First-principles data

Formula  Symmetry  Functional  Remark  Result
CaAs$_2$O$_6$ (20$\bar{2}$3)  P6$_3$/mcm, no. 193  r2SCAN  -  surface energy 1.0 J/m²
Ag$_2$In$_2$GeSe$_6$ (010)  Cc, no. 9  r2SCAN+rVV10  -  surface energy 0.5 J/m²
CsHf2OTe2  P4/mmm  r2SCAN+rVV10  -  V/N 27 Å3/atom
Th$_4$Os$_3$  I$\bar{4}$3d, no. 220  r2SCAN  -  V/N 25 Å3/atom
Ga$_3$AlTe$_4$ (10$\bar{1}$3)  P3m1, no. 156  r2SCAN+rVV10  may be polar  surface energy 0.6 J/m²
MgCr$_2$Pt$_9$  Cmmm, no. 65  r2SCAN  -  calculated density 17.50 g cm⁻³; energy relative to competing phases -2 meV per atom; E$_{coh}$ 5.42 eV/atom; density of states at the Fermi level 1.09 per eV per atom
KY2Ge2Te2  R-3m  r2SCAN+rVV10  -  magnetic moment per atom 0.0 μB per atom
Hf$_9$GeSi$_4$  I4/mcm, no. 140  r2SCAN  -  calculated density 11.42 g cm⁻³; energy relative to competing phases 45 meV per atom; E$_{coh}$ 6.45 eV/atom; density of states at the Fermi level 0.67 per eV per atom